{"compound": "gaseous Co(EtCp)F", "system": "name: (ethylcyclopentadienyl)fluorocobalt", "method": "r²SCAN-D4//ωB97X-D3(BJ)", "remark": "not checked against measurements; a ground state's spin is unsure", "first adiabatic ionization energy [eV]": 7.79}